Computed values

- reaction MoOCl4(g) + 3 CH3OH(g) → Mo(s) + 3 HCHO(g) + 4 HCl(g) + H2O(g): r²SCAN+rVV10//rev-vdW-DF2 (remark: this method missed its lab check, putting depositions too far uphill) ΔE_elec of reaction 4.68 eV, ΔG_rxn (200 °C, each gas at 1 bar) 1.46 eV, ΔG_rxn (300 °C, each gas at 1 bar) 0.93 eV, ΔG_rxn (400 °C, each gas at 1 bar) 0.38 eV
- reaction Ru(EtCp)2(g) + 5/2 CH3OH(g) → Ru(s) + 7 C2H4(g) + 5/2 CO(g): RPBE//rev-vdW-DF2 (remark: this method missed its lab check, putting depositions too far uphill) ΔE_elec of reaction 4.56 eV, ΔG_rxn (200 °C, each gas at 1 bar) -0.81 eV, ΔG_rxn (300 °C, each gas at 1 bar) -1.80 eV, ΔG_rxn (400 °C, each gas at 1 bar) -2.78 eV